Computed values

| crystal | space group | case | theory | remark | result |
|---|---|---|---|---|---|
| clean NiSi(010) surface (indexed in Pnma with b as the shortest axis) | - | Cl atom (in Cl3Ti; bonded to Ti, and to Ni of the surface) of reacted TiCl4 (split into Cl3Ti (on Ni and Si) and Cl (on Si)), areal coverage of 0.89 per square nanometer | r2SCAN ΔSCF on r2SCAN+rVV10 geometries | not checked against measurements; the thin slab distorts; the surface is metastable, as it has a lower form; other products may be lower | ΔBE(Cl 2p3/2) vs. Cl bonded to Ti in TiCl₄(g) (adsorbate-free surface work function Φ added) -2.85 eV; Cl 2p3/2 initial-state shift vs. Ti-bound Cl in TiCl₄(g), adsorbate-free surface work function added -0.47 eV; Cl 2p3/2 BE shift due to final-state effects, referenced to Cl bound to Ti in TiCl₄ vapor (WF of the adsorbate-free surface added to the BE) -2.38 eV |
| an isolated pair of neutral Se and Rh atoms | - | lowest electronic state found, positive if the Rh end is positive | scalar-relativistic r2SCAN | - | permanent dipole moment (PDM) at R = 1.3 Å 0.09 D; permanent dipole moment (PDM) at R = 1.4 Å 0.48 D; permanent dipole moment (PDM) at R = 1.5 Å 0.31 D; permanent dipole moment (PDM) at R = 1.6 Å 0.58 D; permanent dipole moment (PDM) at R = 1.8 Å 1.72 D; permanent dipole moment (PDM) at R = 2 Å 2.37 D |
| rhombohedral lead zirconate titanate 50/50 | No. 160 | Ga_Pb, 3a site, CN = 9 (O), d_avg = 2.77 Å | r2SCAN meta-GGA | - | nearest-neighbour Ga–O distance, charge state +1 1.88 Å; off-centre displacement of the Ga atom at charge +1 1.36 Å; nearest-neighbour Ga–O distance, charge state -1 2.18 Å; off-centre displacement of the Ga atom at charge -1 0.28 Å |
| *SiF₂I₂ → *SiF₂I + *I on NbSi₂(101̄2) (Si-terminated) | - | - | RPBE//rev-vdW-DF2 | the saddle is mainly another motion than the bond's breaking; the reactant is unbound in this method, so this means little | transition-state energy relative to the adsorbed reactant 0.25 eV |
| gas-phase reaction GeCl3(OiPr) → GeCl2(OiPr) + Cl | - | - | a collision-limit estimate on r2SCAN-D4//PBE0-D3(BJ) | not checked against measurements | upper limit of log10 k∞ (k∞ in s⁻¹) at 200 °C -23.0; upper limit of log10 k∞ (k∞ in s⁻¹) at 300 °C -15.9; upper limit of log10 k∞ (k∞ in s⁻¹) at 400 °C -11.0 |
| FeB-type titanium monosilicide | No. 62 | - | RPBE | not checked against measurements | ρλ along the a axis at constant λ 31.9 ×10⁻¹⁶ Ω m²; b-axis ρ₀λ figure of merit in the constant-mean-free-path approximation 30.0 ×10⁻¹⁶ Ω m²; ρ₀λ product along c (constant mean free path approximation) 31.7 ×10⁻¹⁶ Ω m²; direction-averaged ρ₀λ product (constant mean free path approximation) 31.2 ×10⁻¹⁶ Ω m² |
| *HCHO → *CH₂ + *O on Mo₃Si(110) (Si-terminated) | - | - | rev-vdW-DF2 | - | length of the breaking C-O bond in the transition state 2.13 Å; magnitude of the TS imaginary frequency with the slab atoms held fixed 379 cm-1; net adsorbate charge at the transition state from Bader analysis -1.47 e; ΔZPE‡ (forward) -0.08 eV |
| 5-layer stack of WSe2 in AbA BcB CaC BcB CbC stacking | - | site letters run upward through the stack, cations lowercase and anions uppercase | optB86b-vdW | not checked against measurements | a (constrained to the monolayer lattice constant aML) 3.297 Å; interlayer binding energy per interface 24.98 meV Å⁻²; potential step (top vacuum minus bottom vacuum) -50.9 mV; P_2D (out of plane, positive upward) -0.451 pC/m |
| amorphous indium gallium zinc oxide with an atomic ratio of In:Ga:Zn = 2:2:1 | - | In atom (bonded to 5 O; 2.87 Å from the defect) at interstitial H (charge +1; as a hydroxyl; nearest metals Zn at 2.5 Å, Zn at 2.6 Å, Ga at 2.7 Å, In at 2.7 Å and In at 2.9 Å) | r2SCAN meta-GGA | such values missed their lab check, which had only other elements; a learned potential made the glass | nuclear quadrupole interaction constant C_Q(¹¹⁵In) 188 MHz; ηQ 0.88 |
| SiO2 on the polar faces of GaN | - | Si atom (bonded to 4 O at 1.59 to 1.76 Å; 1.8 Å from the defect's centre; 4.3 Å into the amorphous SiO2 from the interface at the Ga face (0001) of GaN) at an O vacancy (charge +2; 4.4 Å into the amorphous SiO2 from the interface at the Ga face (0001) of GaN) in a stack | PBEsol ΔSCF on HSE06 geometries | atoms' shifts narrowly missed their lab check; one small model of the interface; includes a wider rearrangement of the stack; atoms move off their sites; the defect has rebonded away from its first site; the frozen core made Si's shifts 12% too large in test molecules | ΔBE(Si 2p) vs. the interior mean of defect-free amorphous SiO₂ 1.16 eV; ΔE_init(Si 2p) relative to the mean binding energy inside defect-free a-SiO₂ 1.33 eV; ΔBE(Si 2p), final-state component, w.r.t. avg. BE inside defect-free a-SiO₂ -0.17 eV |
| HCl on an otherwise clean Cu(100) surface | - | coverage 0.99 per nm², reacted: split into Cl (on Cu) and H (on Cu), 1 Cl-H bond opened | vdW-DF2 | the same calculation in r2SCAN+rVV10 missed its lab check; other products may be lower | reactive adsorption energy from the gas (negative if exothermic) -1.01 eV |
| amorphous ZrO2 | - | reaction Zr-O + HCl → Zr-Cl + H-O of one molecule with one Zr-O bond, at one 2.05 Å bond picked as typical, with the attacked Zr bonded to 7 O, and the leaving O to 3 Zr at angles of 98° and 140° to the bond | PBE0-D3(BJ) on r2SCAN+rVV10 geometries | a learned potential made the glass | theoretical Eg (Γ point, unreacted cell without the molecule) 5.95 eV |
| (2×1)-reconstructed Si(100) surface with each dimer atom capped by one H | - | C atom (in C2H5O; bonded to 3 H and C) of reacted MeCHO (turned into C2H5O (with H from the slab, on Si)), areal coverage of 0.85 per square nanometer | HSE06 ΔSCF on r2SCAN+rVV10 geometries | not checked against measurements; other products may be lower | core-level C 1s binding-energy shift (relative to C bonded to 3 H and C in gaseous MeCHO) -1.85 eV |
| hydroxylated wurtzite ZnO(0001), with 5.6 bridging OH per nm² | - | C atom (in C2H3O2; bonded to 2 O and C) of reacted acetic acid (split into C2H3O2 (on Zn) and H (on O)), coverage 0.92 per nm² | PBEsol ΔSCF on r2SCAN+rVV10 geometries | not checked against measurements; the slab has an unscreened polarization field; other products may be lower; less sure, as electrons probably drifted into a level that the hole pulls down | C 1s binding energy shift relative to C bonded to 2 O and C in gas-phase AcOH -3.41 eV |
| pair of bare Mo(110) and, as its reference, amorphous SiO₂ with 4.1 OH/nm² | - | initial uptake of triisobutylaluminium with no inhibitor, P_prec = 10 Pa | transition-state theory on rev-vdW-DF2//r2SCAN+rVV10 (no better than guessing on published processes) | this method missed its lab check on sticking probabilities; first steps on ideal surfaces, not a film's selectivity; one patch of a glass that a learned potential made; the slab has a lower form; this approach missed its lab check on selectivity; uptake on Mo(110) may be too high | log10 uptake rate on Mo(110) minus log10 uptake rate on SiO₂ at 150 °C 0.0; log10 uptake rate on Mo(110) minus log10 uptake rate on SiO₂ at 250 °C 0.0; log10 uptake rate on Mo(110) minus log10 uptake rate on SiO₂ at 350 °C 0.4 |
| amorphous indium gallium zinc oxide with an atomic ratio of In:Ga:Zn = 4:2:3 | - | O atom (bonded to 3 In and 1 Zn; 3.39 Å from the defect) at an O vacancy holding one H (charge -1; as H on metal; the missing O was bonded to 3 In and 1 Zn; nearest metals In at 1.9 Å, In at 2.2 Å, In at 2.2 Å, In at 2.4 Å and Zn at 2.9 Å) | LAK on r2SCAN geometries | such values missed their lab check; a learned potential made the glass; it may ionize in a larger cell; metals trap two of the electrons, and in HSE06 such forms are almost never as stable as charge +1 | ¹⁷O quadrupole coupling constant (C_Q) 0.76 MHz |